Computed values

compound & space group & method & result \\
\hline
lithium thallium osmium bromide LiTlOsBr$_6$ & P$\bar{3}$1c & r²SCAN+rVV10 & m* of holes parallel to the (001) plane 8.5 m_e \\
Ca$_4$H$_5$Si$_3$B$_5$O$_{20}$ & P1 & r2SCAN & hole mass m$_h$ at 13 degrees from [110] 5.4 m_e; hole mass 24° off the bc-plane normal 10 m_e; hole mass 15° off the ab-plane normal 45 m_e \\
CaMo(PO4)2 & C2/m & r²SCAN+U & hole mass 3° off the bc-plane normal 5.2 m_e; m$_h$* (∥ b) 5.4 m_e; hole eff. mass (3° from c) 15 m_e \\
magnesium tin oxide Mg$_3$Sn$_2$O$_7$ & Cmc2$_1$ & r2SCAN & hole effective mass along c 3.9 m_e; m$_h$* (∥ b) 11 m_e; hole effective mass along the a axis 13 m_e \\
Cs$_8$Br$_3$Cl$_4$F & C2/m & r²SCAN+rVV10 & hole eff. mass (11° from c) 17 m_e; m$_h$* (∥ b) 45 m_e \\
sodium neodymium promethium telluride Na$_2$NdPmTe$_4$ & P2/m & r²SCAN+rVV10 & m$_h$* (∥ b) 0.51 m_e; hole effective mass along the a axis 0.51 m_e; effective hole mass along the ab-plane normal 1.4 m_e \\
lithium tantalum oxide Li$_8$TaO$_6$ & P$\bar{1}$ & r2SCAN & m$_h$* (26° from b*) 6.5 m_e; hole mass 11° off the ab-plane normal 19 m_e; effective mass of holes at 7° to the a-axis 35 m_e \\
SrAg$_2$SiS$_4$ & I222 & r2SCAN & hole effective mass along the a axis 0.33 m_e; m$_h$* (∥ b) 0.42 m_e; hole effective mass along c 0.75 m_e \\
uranium(VI) oxide (UO$_3$) & I4$_1$/amd & r2SCAN & m* of holes parallel to the (001) plane 14 m_e; hole effective mass along c 23 m_e \\
C$_8$H$_6$O$_2$N$_2$S$_4$ & P$\bar{1}$ & r²SCAN+rVV10 & hole mass m$_h$ at 19 degrees from [10$\bar{1}$] 0.33 m_e; hole mass m$_h$ at 24 degrees from [101] 3.0 m_e; m$_h$* (4° from b*) 5.4 m_e \\
Ca3Ce2PuN6 & C2/m & r2SCAN & m$_h$* (∥ b) 0.84 m_e; hole mass 8° off the bc-plane normal 2.8 m_e; hole eff. mass (8° from c) 5.7 m_e \\
sodium calcium samarium bromide NaCaSmBr$_6$ & P$\bar{3}$1c & r²SCAN+rVV10 & m* of holes parallel to the (001) plane 5.5 m_e; hole effective mass along c 0.73 m_e \\